{"formula": "GeSb2Te4 (GST124)", "sg": "R3m", "case": "Ga_Ge, 1 in 4", "xc": "rev-vdW-DF2", "computed HOMO-LUMO gap [eV]": 0.000}
{"formula": "ZrSi2 (zirconium disilicide)", "sg": "Cmcm", "case": "B_i^0, 30-atom cell", "xc": "DFT-LDA", "density of electronic states g(E) within roughly 0.4 eV on either side of the Fermi level [states/eV per atom]": 0.374}